Calculated properties

r²SCAN+rVV10 run on triclinic C16H10Br2F4N6O2 in No. 2 finished: distance to the next valence band = 0.01 eV
DFT-r2SCAN run on Mg4Pt7Ga6 in Im-3m finished: colour CIELAB (L*) = 75, colour CIELAB (a*) = 5, colour CIELAB (b*) = -2, colour CIELAB (C*) = 6